F-43m BeS(110) on P3121 AlAsO4(10-12), fit 2
functional: r²SCAN+rVV10
minimum distance across the interface d_min: 1.55 Å

BaZrO3(110) with a BaSnO3(100) overlayer, fit 3
functional: r²SCAN+rVV10 with HSE06 band edges
barrier height for holes going from BaSnO3 to BaZrO3: -0.241 eV
barrier height for electrons going from BaZrO3 to BaSnO3: -2.34 eV

D022 niobium trialuminide (I4/mmm, #139)
functional: r2SCAN
exothermicity of the reaction with Mg(s): 0.00 eV per Mg atom
first-step mass gain due to Mg uptake: 0.0 %

Cd5OS4 (P-4m2, #115)
functional: r²SCAN+rVV10
shear elastic modulus: 17 GPa
Young's modulus E: 47 GPa

Al-ended Ti2AlC(0001)–Cr(110) interface
functional: r²SCAN+rVV10
work of separation: 3.43 J/m^2
metal–substrate work of adhesion W_a (not exceeding 2σ_metal): 3.43 J/m^2
equilibrium interfacial distance d_0: 2.15 Å

CaO(100) with a LiF(100) overlayer
functional: r²SCAN+rVV10 with HSE06 band edges
barrier height for holes going from LiF to CaO: -4.35 eV
barrier height for electrons going from CaO to LiF: 2.18 eV

Si2N2O(110) with a Sb2Te2Se(0001) overlayer
functional: r²SCAN+rVV10 with HSE06 band edges
barrier height for holes going from Sb2Te2Se to Si2N2O: 1.83 eV
barrier height for electrons going from Si2N2O to Sb2Te2Se: -4.61 eV

a-Si0.8Al0.2O1.9 on a 4H-SiC substrate
functional: r²SCAN with hybrid band edges
remark: a learned potential made the glass
barrier height for holes going from 4H-SiC to Si0.8Al0.2O1.9: 3.29 eV

CaZrO3(010) deposited on tetragonal ZrO2(001)
functional: r²SCAN+rVV10
work of separation: 1.79 J/m^2
minimum distance across the interface d_min: 2.05 Å
interfacial dipole shift: -1.73 eV

V on InAs(001)
functional: r²SCAN with HSE06 band edges
remark: this method failed a lab check: a barrier's change between two contacts on one III–V crystal; this method failed a lab check: a barrier's change between two nitrides or other such compounds on Si or Ge
Schottky barrier height for electrons: -0.376 eV
Schottky barrier height for holes: 0.625 eV

P42/mnm MgF2(100) on Pnma SnSe(100)
functional: r²SCAN+rVV10
work of separation: 0.230 J/m^2
minimum distance across the interface d_min: 2.99 Å
interfacial dipole shift: -0.147 eV

TiO2(110) (P4_2/mnm) deposited on CuInSe2(101)
functional: r²SCAN+rVV10
work of separation: 0.679 J/m^2
minimum distance across the interface d_min: 2.19 Å
interfacial dipole shift: -0.0243 eV

InGaTeO6 (P321, #150)
functional: r²SCAN+rVV10
shear elastic modulus: 83 GPa
Young's modulus E: 216 GPa

LaBr3(10-10) covered by In(110)
functional: r²SCAN+rVV10 with HSE06 band edges
remark: this method failed a lab check: a barrier's change between two metals on one substrate
Schottky barrier height for electrons: 0.928 eV
Schottky barrier height for holes: 3.48 eV

Al(100) deposited on Y2Si2O7(110)
functional: r²SCAN+rVV10
remark: this method failed a lab check: work of separation
work of separation: 0.826 J/m^2

Zr3P (I-4), (100) surface
functional: r2SCAN
work function φ: 3.35 eV

ErSi/Si(001) Schottky junction
functional: r²SCAN with HSE06 band edges
remark: 4f levels left out
Schottky barrier height for electrons: 0.427 eV
Schottky barrier height for holes: 0.692 eV
experiment: ErSi on Si: Schottky barrier for electrons 0.28 eV (film, to inversion layer on p-type Si), Schottky barrier for holes 0.84 eV (p-type substrate)

ThNi4Al intermetallic (Cmmm, #65), (131)-oriented surface, treated as non-magnetic
functional: r2SCAN
work function φ: 3.99 eV

RbF(100) deposited on ZnSe(110), fit 2
functional: r²SCAN+rVV10
work of separation: 0.172 J/m^2
minimum distance across the interface d_min: 3.39 Å
interfacial dipole shift: -0.268 eV

1L-MoTe2 supported on TaN(100)
functional: r²SCAN+rVV10 with HSE06 band edges
remark: this method failed a lab check: a barrier's change between two contacts, against spectra
Schottky barrier height for electrons: 0.463 eV
Schottky barrier height for holes: 0.913 eV

hexagonal MoTe2(0001) covered by Mo2N(001)
functional: r²SCAN+rVV10 with HSE06 band edges
remark: this method failed a lab check: a barrier's change between two metals on one substrate
Schottky barrier height for electrons: 0.258 eV
Schottky barrier height for holes: 0.951 eV

IrRe electrode on a-HfO2
functional: r2SCAN
remark: a learned potential made the glass; this method failed a lab check: effective work function on HfO₂
eWF: 4.54 eV

CaO(100) covered by Ni(100)
functional: r²SCAN+rVV10 with HSE06 band edges
remark: this method failed a lab check: a barrier's change between two metals on one substrate
Schottky barrier height for electrons: 2.12 eV
Schottky barrier height for holes: 3.19 eV

NaScO2(10-14) with a Mg2Si(110) overlayer
functional: r²SCAN+rVV10 with HSE06 band edges
barrier height for holes going from Mg2Si to NaScO2: 4.11 eV
barrier height for electrons going from NaScO2 to Mg2Si: -1.14 eV